Simulation summary

| compound | space group | case | method | remark | result |
|---|---|---|---|---|---|
| tetragonal CoHfP2Ru | I-4m2, no. 119 | - | HSE06 hybrid DFT | - | average DOS within approximately ±0.2 eV of the Fermi level 0.287 states/eV per atom |
| cubic AlCuNiZr | F-43m, no. 216 | -0.75% biaxial strain parallel to (001) | r2SCAN meta-GGA | - | average DOS within approximately ±0.2 eV of the Fermi level 0.419 states/eV per atom; mean magnitude of the group velocity on the Fermi surface 3.857 10⁵ m/s; strain energy 0.791 meV per atom; average in-plane normal stress (+ tensile, − compressive) -1.290 GPa |
| tetragonal AuBa4Ga | P4/mmm, no. 123 | - | DFT (PBEsol) | doubtful | average DOS within approximately ±0.2 eV of the Fermi level 1.053 states/eV per atom |
| rhombohedral MnNb2Ti3 | R-3m, no. 166 | - | HSE06 hybrid DFT | doubtful: the k-mesh, or the interpolation on it, may be too coarse | average DOS within approximately ±0.2 eV of the Fermi level 0.552 states/eV per atom |
| tetragonal HfSiV | P4/nmm, no. 129 | - | OFR2 | - | average DOS within approximately ±0.2 eV of the Fermi level 0.439 states/eV per atom |
| tetragonal Al4CuRh3 | P4/mmm, no. 123 | - | WC | - | average DOS within approximately ±0.2 eV of the Fermi level 0.231 states/eV per atom |
| Si7C | Amm2 | - | HSEsol | - | average DOS within approximately ±0.2 eV of the Fermi level 0.033 states/eV per atom |
| orthorhombic AuCu3In2 | Amm2, no. 38 | - | DFT (PBEsol) | - | average DOS within approximately ±0.2 eV of the Fermi level 0.232 states/eV per atom; Drude ħω_p (rms average over x, y and z) 7.680 eV; mean ρ_0 × λ over crystal directions 10.25 10⁻¹⁶ Ω m² |
| monoclinic Cu3Sn4 | C2/m, no. 12 | +2.25% shear deformation between [100] and [010] | r2SCAN meta-GGA | - | average DOS within approximately ±0.2 eV of the Fermi level 0.341 states/eV per atom; strain energy 1.076 meV per atom; shearing stress 0.743 GPa |
| cubic AuCuDy2 | Fm-3m, no. 225 | +3% shear deformation between [110] and [001] | DFT (PBEsol) | doubtful | average DOS within approximately ±0.2 eV of the Fermi level 3.952 states/eV per atom; strain energy -50.57 meV per atom |
| Mo2Si | P-31m | - | HSE06 hybrid DFT | - | average DOS within approximately ±0.2 eV of the Fermi level 0.351 states/eV per atom |
| In3SbTe2 | Immm | at 0.5 GPa | SG4 | - | average DOS within approximately ±0.2 eV of the Fermi level 0.283 states/eV per atom |